Computed values

Within harmonic transition-state theory on rev-vdW-DF2, Al(CH3CH(CH2)CH3)F2(ad) dissociation to AlF2(ad) + CH3CH(CH2)CH3(ad) over NiAl(100) (Al termination) (remark: this method missed its lab check on barriers) is found to have a log₁₀ of the forward rate constant kf (s⁻¹) at 200 °C of 5.3, a log₁₀ of the forward rate constant kf (s⁻¹) at 300 °C of 6.6, a log₁₀ of the forward rate constant kf (s⁻¹) at 400 °C of 7.5, a log10 of the backward rate constant in site⁻¹ s⁻¹ at 300 °C and unit coverages of 6.2 and a log10 of the reactive sticking coefficient at 300 °C of 0.0.
Within harmonic transition-state theory on rev-vdW-DF2, NH3* → NH2* + H* on Cp-precovered Ir(211) (1.6 Cp/nm²) (slab area 1.82 × 10⁻¹⁴ cm² per cell) (remark: this method missed its lab check on clean surfaces' barriers) is found to have a log₁₀ of the forward rate constant kf (s⁻¹) at 200 °C of 4.4, a log₁₀ of the forward rate constant kf (s⁻¹) at 300 °C of 5.9, a log₁₀ of the forward rate constant kf (s⁻¹) at 400 °C of 6.9 and a log10 of the backward rate constant in site⁻¹ s⁻¹ at 300 °C and unit coverages of -0.4.
Within harmonic transition-state theory on r2SCAN+rVV10//rev-vdW-DF2, the elementary step RuCl2(CO)3* → RuCl(CO)3* + Cl* on B-covered Ru(0001) with 23.6 preadsorbed B atoms per nm² (slab area 1.02 × 10⁻¹⁴ cm² per cell) (remark: the same calculation in rev-vdW-DF2 missed its lab check on clean surfaces' barriers; the surface itself rearranges; the layer has a lower arrangement that the search missed; the saddle has no imaginary mode on a rigid slab; the search may have missed a lower arrangement of the layer; may be too fast, as any rise to the separated fragments isn't counted; further bonds break past the saddle) is found to have a log₁₀ of the forward rate constant kf (s⁻¹) at 200 °C of 9.7, a log₁₀ of the forward rate constant kf (s⁻¹) at 300 °C of 10.3 and a log₁₀ of the forward rate constant kf (s⁻¹) at 400 °C of 10.7.
Within harmonic transition-state theory on RPBE//rev-vdW-DF2, the reaction MoF5* → MoF4* + F* on Mo(110) precovered with 10.7 NH per nm² (1.12 nm² cell) (remark: the layer rearranges into a higher form than its reference, and a lower one may exist; an adsorbed state may be short-lived; it may split as it lands; the barrier may be too high, as the path starts above the reactants' lowest state; the saddle has no imaginary mode on a rigid slab; may be too fast, as any rise to the separated fragments isn't counted) is found to have a log₁₀ of the forward rate constant kf (s⁻¹) at 200 °C of 7.0, a log₁₀ of the forward rate constant kf (s⁻¹) at 300 °C of 8.0 and a log₁₀ of the forward rate constant kf (s⁻¹) at 400 °C of 8.8.
Within harmonic transition-state theory on r2SCAN+rVV10//rev-vdW-DF2, the reaction Rh(EtCp)(cod)* → Rh(cod)* + (EtCp)* on Rh(211) precovered with 11.2 H per nm² (1.78 nm² cell, cod: 1,5-cyclooctadiene) (remark: the same calculation in rev-vdW-DF2 missed its lab check on clean surfaces' barriers; an adsorbate's ring lies on the surface, and has nearly left its metal; the slab's lower magnetic state isn't used; may be too fast, as any rise to the separated fragments isn't counted) is found to have a log₁₀ of the forward rate constant kf (s⁻¹) at 200 °C of 10.8, a log₁₀ of the forward rate constant kf (s⁻¹) at 300 °C of 11.2 and a log₁₀ of the forward rate constant kf (s⁻¹) at 400 °C of 11.5.
Within harmonic transition-state theory on rev-vdW-DF2, CH2CH(ads) → C2H2(ads) + H(ads) on Al/Cu-terminated θ-CuAl2(101) (remark: this method missed its lab check on barriers) is found to have a log₁₀ of the forward rate constant kf (s⁻¹) at 200 °C of 2.0, a log₁₀ of the forward rate constant kf (s⁻¹) at 300 °C of 3.9, a log₁₀ of the forward rate constant kf (s⁻¹) at 400 °C of 5.2 and a log10 of the backward rate constant in site⁻¹ s⁻¹ at 300 °C and unit coverages of 4.9.
breakdown of Al(CH3)2Cl already adsorbed on Al/Ru-terminated RuAl(110) into Al(CH3)Cl* and CH3* was studied in harmonic transition-state theory on rev-vdW-DF2 (remark: this method missed its lab check on barriers; it probably has a faster way to split), where its log₁₀ of the forward rate constant kf (s⁻¹) at 200 °C equals 11.9, its log₁₀ of the forward rate constant kf (s⁻¹) at 300 °C equals 12.0, its log₁₀ of the forward rate constant kf (s⁻¹) at 400 °C equals 12.1, its log10 of the backward rate constant in site⁻¹ s⁻¹ at 300 °C and unit coverages equals 9.6 and its log10 of the reactive sticking coefficient at 300 °C equals 0.0.